First-principles data

At the r2SCAN ΔSCF on r2SCAN+rVV10 geometries level, a surface O atom (bonded to H and Hf, and to B of the adsorbate; 0.2 Å above the adsorbate-free surface's top heavy atom) beside reacted B2H6 (rearranged) on OH-terminated m-HfO2(-111) (terminal OH: 2.3 nm⁻², bridging OH: 2.3 nm⁻²) (adsorbate coverage of 0.76 per nm²) (remark: its lab check passed, but had no case like this; other products may be lower) shows a core-level O 1s binding energy (from the vacuum level of the adsorbate-free surface, calibrated to one measured line) of 538.45 eV, a core-level O 1s binding-energy shift (relative to the substrate's own line) of 3.25 eV, an initial-state part of the O 1s shift (relative to the substrate's own line) of 1.72 eV and a final-state (screening) part of the O 1s shift (relative to the substrate's own line) of 1.53 eV.